[G0W0@ωB97X-D3(BJ)//ωB97X-D3(BJ)] gaseous ZrH(vinyl)3, name: hydridotrivinylzirconium (remark: not checked against measurements): binding energy of occupied level 1 counted down from the HOMO, degenerate levels counted once = 9.4 eV, binding energy of occupied level 2 counted down from the HOMO, degenerate levels counted once = 9.6 eV, binding energy of occupied level 3 counted down from the HOMO, degenerate levels counted once = 9.7 eV, binding energy of occupied level 4 counted down from the HOMO, degenerate levels counted once = 10.1 eV, binding energy of occupied level 5 counted down from the HOMO, degenerate levels counted once = 10.9 eV, binding energy of occupied level 6 counted down from the HOMO, degenerate levels counted once = 14.0 eV